When C_Si in beta-Si3N4 (charge +1, spin 1/2, about Cs symmetry, nucleus: Si with 4 N at 1.72 to 1.73 Å, 1.72 Å from the atom with the most spin) is calculated with HSE06, the net unpaired spin inside the atomic Voronoi polyhedron is 0.011 electrons, the s-projected spin magnetization within the atom's PAW sphere is -0.003 electrons, the l = 1 component of the spin population in the atom's PAW sphere is -0.006 electrons and the d-orbital spin population in the atom's PAW sphere is 0.010 electrons.
We ran DD-PBE0 on HSE06 geometries on Zn on Si's site next to Zn on Si's site in diamond cubic Si (space group Fd-3m) (charge 0, spin 1, about D3d symmetry, nucleus: Si with 4 Si at 2.35 to 2.36 Å, 3.8 Å from the atom with the most spin, mean of 12 alike) (remark: the ground state is unsure; probably depends on the cell's size) and found that its net unpaired spin inside the atomic Voronoi polyhedron is 0.018 electrons.
We ran PBEsol on HSE06 geometries on interstitial Cu in monoclinic HfO2 (space group P21/c) (charge 0, spin 1/2, about C1 symmetry, nucleus: Hf with 7 O at 2.05 to 2.24 Å, 4.83 Å from the atom with the most spin) (remark: this charge is never the stable one) and found that its net unpaired spin inside the atomic Voronoi polyhedron is 0.014 electrons.
When the (O_i–O_i) defect complex in α-quartz SiO2 (space group P3_221, no. 154) (charge +1, spin 1/2, about C2 symmetry, nucleus: Si with 4 O at 1.60 to 1.64 Å, 2.75 Å from the atom with the most spin, mean of 2 alike) is calculated with PBEsol on HSE06 geometries, the net unpaired spin inside the atomic Voronoi polyhedron is 0.000 electrons.
We ran HSE06 on the (N_C–Vac_C) defect complex in 4H-SiC (space group P6_3mc, no. 186) (4H polytype, charge 0, spin 1/2, on the hexagonal site of C and the quasi-cubic site of C, about Cs symmetry, nucleus: Si with 4 C at 1.88 to 1.91 Å, 3.11 Å from the atom with the most spin, mean of 2 alike) and found that its net unpaired spin inside the atomic Voronoi polyhedron is 0.006 electrons, its s-projected spin magnetization within the atom's PAW sphere is 0.001 electrons, its l = 1 component of the spin population in the atom's PAW sphere is 0.002 electrons and its d-orbital spin population in the atom's PAW sphere is 0.001 electrons.